Compound, Space group, System, Method, Remark, Result
ZnMn3O10, P1, -, r²SCAN+U+rVV10, -, elastic modulus c46 0.7 GPa; elastic modulus c56 -0.9 GPa
AgGeSiP3, Cm, Sr_Ag defect, HSE06, further charges may be stable, (+/−) transition level above the valence band 0.11 eV; (+/−) transition level below the conduction band 0.20 eV
KMnInI4, P21/m, -, r²SCAN + SOC, -, m_orb(Mn) for M ∥ b 0.035 μ_B; Mn orbital moment for magnetization along [1 0 0.57] 0.027 μ_B
BaAgSeF, P4/nmm, "Br_Se defect, defect formation energy minimized over growth conditions", r²SCAN with HSE06 band edges, further charges may be stable, formation energy in the +1 charge state with the Fermi level at the valence band maximum -0.02 eV
Sc2MgAu, P4/mmm, Au-197 Moessbauer spectrometry, r2SCAN, -, quadrupolar splitting for Au -1.53 mm/s; Vzz(Au) -14.5 ×10²¹ V/m²; EFG asymmetry parameter η at the Au site 0.00
As2Te2S, R-3m, -, r²SCAN + SOC, "The undoped crystal's own electrons and holes change the coefficient by 10 μV/K or more up to 10¹⁸ per cm³ at 600 K and up to 10¹⁹ at 900 K, and the second set's often at heavier doping and lower temperature too. Those values hang on the gap, and on giving electrons and holes the same relaxation time. r2SCAN usually makes a gap too narrow. HSE06 gives these bands a gap of 0.81 eV", ratio of electrical conductivity to relaxation time at 300 K without doping 2.6e-05 ×10¹⁸ per Ω m s
BiSb3Te3S3, Cm, -, r²SCAN + SOC, "The undoped crystal's own electrons and holes change the coefficient by 10 μV/K or more up to 10¹⁸ per cm³ at 300 K, up to 10¹⁹ at 600 K and up to 10¹⁹ at 900 K, and the second set's often at heavier doping and lower temperature too. Those values hang on the gap, and on giving electrons and holes the same relaxation time. r2SCAN usually makes a gap too narrow. HSE06 gives these bands a gap of 0.27 eV", "Seebeck coefficient α (undoped, direction of maximum σ, T = 900 K) -40 μV K⁻¹"
Cr2Rh6Pt, C2/m, -, r2SCAN, -, Vzz(Pt) -7.26 ×10²¹ V/m²; EFG asymmetry parameter η at the Pt site 0.06
ordered Bi2Te2.5S0.5, Cm, CB electrons, HSE06 + SOC, -, maximum power factor divided by relaxation time at 900 K 13 ×10¹⁰ W/(m K² s)
Ca2Ir2Ge2C, C2/m, -, r2SCAN, -, Vzz(Ir) -6.64 ×10²¹ V/m²; EFG asymmetry parameter η at the Ir site 0.80
NaBa4Sb3O12, Im-3m, W_Sb defect, r²SCAN with HSE06 band edges, further charges may be stable, (+/0) donor level above the valence band 3.08 eV; donor ionization energy (+/0) 0.50 eV
non-crystalline Sb–Se (30 at.% Sb and 70 at.% Se), -, -, r²SCAN+rVV10, -, average Sb Born effective charge Z* 2.96 e; average Se Born effective charge Z* -1.27 e
FeO3, C2/m, -, r²SCAN+U+rVV10, -, average volume of iron atoms by Bader partitioning 7.6 Å³; average volume of oxygen atoms by Bader partitioning 14.1 Å³
La4Ir2Ag5, P2/m, -, r2SCAN, -, Vzz(Ir) 30.4 ×10²¹ V/m²; EFG asymmetry parameter η at the Ir site 0.50; Ir quadrupolar coupling constant CQ (absolute value) 600 MHz; highest-frequency Ir NQR line 312 MHz
MgPt2Zn, I4/mmm, -, r2SCAN, -, Vzz(Pt) 22.0 ×10²¹ V/m²; EFG asymmetry parameter η at the Pt site 0.00
TlFe(AsO4)2, I-4m2, -, r²SCAN + SOC, -, orbital moment μL of Fe with magnetisation parallel to [110] 0.018 μ_B; orbital moment μL of Fe with magnetisation parallel to [1 −1 0] 0.018 μ_B
Ca5Pd2Au, I4/mcm, -, r2SCAN, -, Au quadrupolar coupling constant CQ (absolute value) 181 MHz; highest-frequency Au NQR line 90.5 MHz
orthorhombic ErVO3, -, -, HSE06, 4f levels left out, calculated direct band gap 2.44 eV
cubic boron nitride, -, -, r2SCAN, signs depend on the cell's orientation, r41 (ionic) 0.61 pm/V
Ba2SrB6O12, R-3c, at a temperature of 300 K, r2SCAN, -, lattice thermal conductivity (κl) along [100] 2.2 W/(m·K); lattice thermal conductivity along the b axis 2.2 W/(m·K); lattice part of the thermal conductivity along c 2.0 W/(m·K)
HfZr2IrAu2Al3, Amm2, -, r2SCAN, -, EFG asymmetry parameter η at the Hf site 0.35
FeNiAu, Imm2, -, r2SCAN, -, EFG asymmetry parameter η at the Fe site 0.11; EFG asymmetry parameter η at the Ni site 0.11
Mg2RuGe, P63/mmc, -, r2SCAN, -, spectral extent of optical hyperbolicity 0.16 eV
CuZnRuO4, Imma, -, r²SCAN + SOC, -, Cu orbital moment for magnetization along [0.52 0 1] 0.070 μ_B; Ru orbital moment for magnetization along [0.52 0 1] 0.037 μ_B; m_orb(Ru) for M ∥ b 0.030 μ_B